Computed values

When HfZrGe₂Sb₂ (P4mm) is calculated with r²SCAN, the imaginary dielectric function ε2 (interband only) at 0.5 eV is 17, the imaginary dielectric function ε2 (interband only) at 0.75 eV is 14, the imaginary dielectric function ε2 (interband only) at 1 eV is 15, the imaginary dielectric function ε2 (interband only) at 1.25 eV is 15, the imaginary dielectric function ε2 (interband only) at 1.5 eV is 15 and the imaginary dielectric function ε2 (interband only) at 2 eV is 21.
We ran r²SCAN on Ti₉InAl₂ (P4/mmm) and found that its modulus of rigidity is 62.5 GPa, its Young's modulus E is 156 GPa, its Poisson's ratio is 0.25, its crystallographic density Dx is 4.85 g/cc, its hydrostatic bulk modulus is 102 GPa and its Ranganathan–Ostoja-Starzewski anisotropy index is 1.4.
When MnFe2Co3Sn6 (P2/m) is calculated with r²SCAN, the closest Fe–Co contact distance is 2.55 Å, the closest Mn–Co contact distance is 2.59 Å, the closest Fe–Sn contact distance is 2.61 Å and the closest Co–Sn contact distance is 2.62 Å.
We ran r²SCAN+rVV10 on Cu2PdTe6 (P-31m) and found that its spectral width of the indefinite-permittivity range is 0.00 eV and its mean interband ε″ (800–2500 nm) is 61.
When LiMnVO₄ (Cmcm) is calculated with r²SCAN+U shifted to the HSE06 gap, the photon energy hν at the 1 per micron onset of direct absorption is 3.63 eV, the calculated onset energy in excess of the band gap Eg is 0.09 eV, the photon energy hν at the 10 per micron onset of direct absorption is 3.69 eV, the absorption coefficient at 589 nm from direct transitions is 0.00 per μm and the limiting efficiency of a 0.5-micrometre-thick solar cell based on the direct absorption spectrum is 0.8 %.
When ScMn5Pt6 (Cmmm) is calculated with r²SCAN, the Vzz(Sc) is -1.55 ×10²¹ V/m², the EFG asymmetry parameter η at the Sc site is 0.82, the absolute value of eQV_zz/h at the scandium nucleus is 8.25 MHz and the max. NQR freq. (Sc) is 1.64 MHz.
When PbC₁₀N₂H₈Br₂ (C2/m) is calculated with r²SCAN+rVV10, the average QTAIM charge of N is -1.34 e, the average QTAIM charge of H is 0.09 e, the average QTAIM charge of Pb is 1.24 e, the average QTAIM charge of C is 0.20 e and the average QTAIM charge of Br is -0.65 e.
When SrNi(CN)₄·5H₂O (C2/m) is calculated with r²SCAN+rVV10, the closest O–H contact distance is 0.97 Å, the closest C–N contact distance is 1.16 Å, the closest Ni–C contact distance is 1.81 Å and the closest Sr–O contact distance is 2.60 Å.